DFT-r2SCAN run on Al₆N₃P₂As (space group #25) finished: longest Al bond length in the first coordination shell = 2.381 Å
DFT-r2SCAN run on Sc3Ga2Al3P8 (space group Cmm2), -0.8% biaxial strain in the (001) plane finished: longest Al bond length in the first coordination shell = 2.380 Å, lattice strain perpendicular to the (001) planes = 0.909 %
DFT-PBEsol run on Ti₂CrCoPt₂Al₂ (space group #47) finished: longest Al bond length in the first coordination shell = 3.107 Å
DFT-r2SCAN run on La₂AlSi (lanthanum aluminum silicide) (space group #38), -4.5% biaxial strain parallel to (010) finished: longest Al bond length in the first coordination shell = 2.559 Å, lattice strain perpendicular to the (010) planes = 3.743 %
DFT-PBEsol run on GaAl5As6 (space group Pmm2) finished: longest Al bond length in the first coordination shell = 2.461 Å
DFT-PBEsol run on Fe₅Al₆ intermetallic (space group #71), -1% biaxial strain parallel to (010) finished: longest Al bond length in the first coordination shell = 3.217 Å, lattice strain perpendicular to the (010) planes = 1.028 %
DFT-r2SCAN run on LaYAl2O6 (space group Imm2), -1.6% uniaxial strain along [100] finished: longest Al bond length in the first coordination shell = 1.934 Å, mean strain normal to the load axis = 0.352 %
DFT-r2SCAN run on TiNbMoAl2 (space group P-1), +2% uniaxial strain along [001] finished: longest Al bond length in the first coordination shell = 3.235 Å, mean strain normal to the load axis = -0.680 %
DFT-r2SCAN run on ordered Ga₀.₅Al₀.₅N (space group #8), -0.75% biaxial strain parallel to (100) finished: longest Al bond length in the first coordination shell = 1.906 Å, lattice strain perpendicular to the (100) planes = 0.370 %
DFT-r2SCAN run on NiPtCuAl3 (space group Pmm2), at 7.5 GPa finished: longest Al bond length in the first coordination shell = 2.908 Å, (V − V0)/V0 = -5.240 %
DFT-r2SCAN run on La2Cu2AlGa5 (space group Amm2), +2.4% uniaxial strain along [001] finished: longest Al bond length in the first coordination shell = 2.670 Å, mean strain normal to the load axis = -0.841 %
DFT-r2SCAN run on Zr₂Al₃ intermetallic (space group #43), -3% biaxial strain parallel to (001) finished: longest Al bond length in the first coordination shell = 3.313 Å, lattice strain perpendicular to the (001) planes = 1.919 %
DFT-PBEsol run on Pd₆CoAl₂ intermetallic (space group #69), +1% biaxial strain parallel to (001) finished: longest Al bond length in the first coordination shell = 2.972 Å, lattice strain perpendicular to the (001) planes = -1.304 %
HSE06+D3 run on ordered In₀.₅Al₀.₅Cl₃ (space group #5), +0.5% uniaxial deformation along [100] finished: longest Al bond length in the first coordination shell = 2.333 Å, mean strain normal to the load axis = -0.126 %